Q: What does ωB97M-V/SMD//B3LYP-D4 give for the second intermediate in the aqueous cleavage of the Mo-O bond of MoO2(OH)-OMoO2OH (a cluster model of MoO3) by HF with H3O⁺ (3 further explicit waters, etchant at 1 mol/L, its parts already together, a path on which the metal first binds the new group; at this point: with the bond whole and a new group other than water on the metal)?
A: The Mo-O Wiberg bond order (bond to the leaving group) is 0.49.